First-principles data

We ran ωB97X-D3(BJ) on gaseous SbOF3⁻ (doublet, anion of: trifluorooxoantimony) and found that its largest F-Sb-O angle is 112 degrees.